Calculated properties

Q: What does vdW-DF3-opt2 give for orthorhombic ZnCu2GeTe2Se2 in Fmm2, #42 (remark: doubtful: it includes the strain energy of another functional's geometry)?
A: The alloy formation enthalpy from the I-42m parent compounds Cu2ZnGeTe4 and Cu2ZnGeSe4 is 19.92 meV per atom.